Calculated properties

a single Ir adatom at a close-packed step of W(110) was studied in r²SCAN+rVV10 (remark: this method missed its lab check on barriers; the program warned about an electronic state; the slab's magnetism may be an artefact), where its barrier for descending the step by exchange, from its upper edge equals 1.498 eV and its Ehrlich-Schwoebel barrier by exchange (descent saddle less terrace saddle) equals 0.760 eV.

a single Mo adatom at a B step (with a triangular microfacet) of Pt(111) was studied in RPBE (remark: the same calculation in r2SCAN+rVV10 missed its lab check on barriers; the adatom is metastable, as it's lower once it enters or rearranges the surface; the program warned about an electronic state), where its barrier for descending the step by exchange, from its upper edge equals 0.244 eV and its Ehrlich-Schwoebel barrier by exchange (descent saddle less terrace saddle) equals -0.027 eV.

Within r²SCAN+rVV10, a single Ir adatom at a B step (with a triangular microfacet), with Ta in every second site of its edge, of Ir(111) (remark: this method missed its lab check on barriers; the program warned about an electronic state; the added element's arrangement is assumed) is found to have a barrier for descending the step by exchange, from its upper edge of 0.438 eV and a Ehrlich-Schwoebel barrier by exchange (descent saddle less terrace saddle) of -0.592 eV.